Simulation summary

## GeLa₄Te₃ in I4/mmm
HSE06 results
calculated electronic band gap Eg with SOC included: 0.00 eV

## C₁₄H₁₄AgClN₄O₄ in P-1
r2SCAN+rVV10 results
C–H nearest-neighbor distance: 1.08 Å
C–N nearest-neighbor distance: 1.33 Å
first-neighbor distance r(C–C): 1.36 Å
O–Cl nearest-neighbor distance: 1.45 Å
Ag–N nearest-neighbor distance: 2.10 Å

## Fe₅GaNi₆ in Immm
r²SCAN results
average QTAIM atomic volume of Fe: 10.7 Å³
average QTAIM atomic volume of Ni: 11.8 Å³
average QTAIM atomic volume of Ga: 11.7 Å³

## Al₂Cu₁₅Y₂ in R-3m
r²SCAN results
avg. Bader charge (Y): 1.76 e
avg. Bader charge (Cu): -0.37 e
avg. Bader charge (Al): 1.00 e

## F₆Fr₂InRb in Fm-3m
r²SCAN results
splitting of the top two valence bands: 0.00 eV

## C₁₂H₁₇NO₃S in P-1
r2SCAN+rVV10 results
average QTAIM atomic volume of C: 9.9 Å³
average QTAIM atomic volume of H: 6.3 Å³
average QTAIM atomic volume of O: 17.6 Å³
average QTAIM atomic volume of N: 11.3 Å³
average QTAIM atomic volume of S: 6.9 Å³

## GdCmZr2O7 in Imma
r²SCAN results
conduction-band effective mass: 0.72 m0

## Pd₂Y₃Zn in P-3m1
r²SCAN results
Y–Pd nearest-neighbor distance: 2.98 Å
Y–Zn nearest-neighbor distance: 3.05 Å

## Sr3PrRhO6 in R-3c
HSE06 results
remark: 4f levels left out
calculated direct band gap: 3.85 eV

## MnO₆SnW in P-31c
r2SCAN+SOC results
magnetic anisotropy energy density: -0.24 MJ/m³
E_MAE: -0.16 meV per magnetic atom

## EuB2O4 in Pbcn
r²SCAN results
ΔE_hull: 11 meV per atom
cohesive energy Ec: 6.57 eV atom⁻¹
density: 4.62 g cm⁻³
lab value: density 4.61 g/cm³

## Bi₂PSbSr₆ in P2₁/c
r2SCAN+SOC results
Eg (r2SCAN+SOC): 0.78 eV